Compound  Space group  Case  Theory  Remark  Result
ScAgTe2  P-3m1, trigonal  -  PBEsol  -  V/N 25.1 A^3/atom
YRh2Sn(100) surface  I4/mmm, tetragonal  6.7 Å film  TM  doubtful  near-Fermi-level density of states (DOS, window half-width ≈ 0.2 eV) 0.676 states/eV per atom
NbW2S3TeSe2  Cm, monoclinic  -  vdW-DF  doubtful: it includes the strain energy of another functional's geometry  E_f -0.74 eV/atom
Cu5Ge  C2/m, monoclinic  -  r2SCAN+SOC  -  near-Fermi-level density of states (DOS, window half-width ≈ 0.2 eV) 0.284 states/eV per atom
RuIr2Co  I-4m2, tetragonal  -  OFR2  -  near-Fermi-level density of states (DOS, window half-width ≈ 0.4 eV) 1.251 states/eV per atom
TaRhNi2  Amm2, orthorhombic  neutral V_Ni center (site 1 of 3), 32-atom cell  HSE12  -  near-Fermi-level density of states (DOS, window half-width ≈ 0.4 eV) 0.225 states/eV per atom
Rh4NiZn  C2/m, monoclinic  -  vdW-DF3-opt2  -  near-Fermi-level density of states (DOS, window half-width ≈ 0.2 eV) 1.492 states/eV per atom
HfMnPd6  P4/mmm, tetragonal  Li_Pd center (next to 4 Hf and 8 Pd), 1 in 24  r²SCAN  -  unit cell dimension a 3.964 Å; cell length c 7.807 Å; mean dopant–neighbour distance over the 12 closest atoms 2.772 Å; relative variation of the volume per atom -0.213 %
ZrSn3S7Se  Pm  -  LDA  -  Voigt–Reuss–Hill shear modulus 23.30 GPa; Hill Young's modulus EH 58.41 GPa; Poisson's ratio (Voigt–Reuss–Hill average) 0.253
Ba5SrS5O  Cm, monoclinic  -  HSE06  -  direction-averaged hole mass mh (harmonic mean) 0.654 m₀; formation energy referenced to the C2/m phases of Ba5SrO6 and Ba5SrS6 59.61 meV atom⁻¹
CsCuBr3  I4/mmm, tetragonal  neutral V_Cu center (4-fold site), 30-atom cell  r²SCAN  -  net μ_spin per cell 1.05 Bohr magnetons; maximum spin magnetic moment on a single atom 0.440 Bohr magnetons
In3Se2S  C2/m, monoclinic  Ge_In center (site 3 of 3), 1 in 18  r2SCAN+D3(BJ)  -  unit cell dimension a 11.73 Å; b 4.043 Å; cell length c 13.69 Å; mean dopant–neighbour distance over the 4 closest atoms 2.612 Å; relative variation of the volume per atom -2.117 %
Ti3Nb2CN4  I4mm, tetragonal  neutral V_Ti center (site 3 of 3), 50-atom cell  HISS  -  near-Fermi-level density of states (DOS, window half-width ≈ 0.4 eV) 0.266 states/eV per atom
TiAu8  I4/mmm  Cu substituting for Au (next to 11 Au and 1 Ti), 1 in 24  HISS  -  near-Fermi-level density of states (DOS, window half-width ≈ 0.4 eV) 0.399 states/eV per atom
Sc6O5  C2/m  neutral O vacancy (site 3 of 3), 33-atom cell  r²SCAN  -  average nearest-neighbor outward relaxation at the defect site 0.029 Å; maximum atomic displacement in the host lattice 0.064 Å
In2Ga5P2As5  P1, triclinic  Cd_In center (next to 4 As), 1 in 4  r2SCAN+D3(BJ)-ATM  -  calculated largest energy gap near the Fermi level 0.858 eV; calculated E_LUMO − E_HOMO 0.000 eV
ZrS2  -  Se substituting for S in a sheet, 3.12% Se  LDA  -  electron affinity (EA) 5.44 eV
Sn4OF6(001) surface  P212121, orthorhombic  8.0 Å film  HSE06  -  calculated electronic band gap 4.64 eV
V9S8  P1, triclinic  neutral Vac_V center (site 9 of 9), 34-atom cell  r²SCAN  -  average nearest-neighbor outward relaxation at the defect site -0.028 Å; maximum atomic displacement in the host lattice 0.081 Å
CoPt2Al  P4/mmm  neutral Co vacancy, 32-atom cell  PBEsol  -  near-Fermi-level density of states (DOS, window half-width ≈ 0.4 eV) 0.984 states/eV per atom; near-EF spin polarization -54.46 %; net μ_spin per cell 12.48 Bohr magnetons; maximum spin magnetic moment on a single atom 1.717 Bohr magnetons
NiWO4(010) surface  P21/c, monoclinic  4.7 Å film  vdW-DF-cx  -  maximum spin magnetic moment on a single atom 1.552 Bohr magnetons
Sn2Pt2SSe7  Cm, monoclinic  nanosheet, 1 layer  LDA  -  direction-averaged hole mass mh (harmonic mean) 0.433 m₀
CuGeO3  -  neutral V_O center (site 2 of 3) in a sheet, 30-atom cell  HSE06  not the ground state; doubtful  electron affinity (EA) 5.25 eV
LaFe2Ga9  P6/mmm  -  TASK  -  near-Fermi-level density of states (DOS, window half-width ≈ 0.4 eV) 0.370 states/eV per atom
trigonal BaSi2  P-3m1, trigonal  neutral K_i center, 54-atom cell, Si-rich  r2SCAN-L  doubtful: it includes the strain energy of another functional's geometry  E_f 3.50 eV
RhNi3(111) surface  Pm-3m, cubic  4.1 Å film  PBEsol+DMFT  -  maximum dynamically screened moment of a d shell in the paramagnetic state 0.418 Bohr magnetons; maximum equal-time d-shell moment 1.232 Bohr magnetons; quasiparticle mass enhancement factor m*/mb 2.233
Ta8Pt(100) surface  I4/mmm, tetragonal  9.6 Å film  r²SCAN  -  calculated electronic band gap 0.00 eV
TiAl8  I4/mmm, tetragonal  -  EAM (force field)  -  min. optical phonon freq. at Γ (imag. as negative) 171.5 1/cm
Tl2PtCl4Br2(101) surface  I4/mmm, tetragonal  22.8 Å film  r2SCAN+SOC  doubtful: it includes the strain energy of another functional's geometry  surface energy σ 0.08 J/m²
NaAuS2O8  P21/c, monoclinic  neutral S_Au center, 48-atom cell  PBEsol0  doubtful  calculated largest energy gap near the Fermi level 3.248 eV
LaSe2(001) surface  P21/c, monoclinic  8.4 Å film  r²SCAN  -  E_vac − E_VBM 5.36 eV
SrFe2P4  I4/mmm, tetragonal  Se_P center, 1 in 16  SevenNet-l3i5 (machine-learned potential)  -  substitution energy 0.65 eV